Simulation summary

Hf2PTe (P63/mmc) by r2SCAN => ε′(633 nm) -0.59, optical dielectric constant (imaginary part, 633 nm) 11
orthorhombic Sr3Zn2Ge3 (Cmcm, No. 63) by r2SCAN => ε2 at 3 eV excluding the intraband (Drude) term 19, ε2 at 5 eV excluding the intraband (Drude) term 5.5